In3NiSc4 [P4/mmm], spins alternating (100) planes; r2SCAN meta-GGA; magnetic moment 0.00 Bohr magnetons per atom
α-VSr2O4 [I4/mmm], -1% biaxial strain in the (100) plane; DFT-LDA; magnetic moment 0.11 Bohr magnetons per atom
Ni2CoRu5 [I4/mmm], at 16 GPa; OFR2; magnetic moment 0.21 Bohr magnetons per atom
Pd3Ni [Cmmm]; PBEsol+SOC; magnetic moment 0.41 Bohr magnetons per atom